DFT results

An O atom (neighbours Ga at 1.87 Å (which has 4 O), In at 2.13 Å (5 O), Zn at 2.15 Å (5 O), In at 2.55 Å (6 O); 3.91 Å from the defect) at interstitial H (charge -1; as H on metal; nearest metals Zn at 1.6 Å, Zn at 1.8 Å, Ga at 3.0 Å, Zn at 3.4 Å and Zn at 3.4 Å) in a-InGaZnO$_4$ model prepared by cooling at 3 K/ps was studied in r²SCAN ΔSCF (remark: not checked against measurements; a learned potential made the glass; usually not the lowest form at this charge; includes a lasting rearrangement of the glass; without the cell's charged background, about 0.2 eV higher per unit of positive charge), where its core-level O 1s binding-energy shift (relative to its element's mean in the defect-free film) equals -0.17 eV.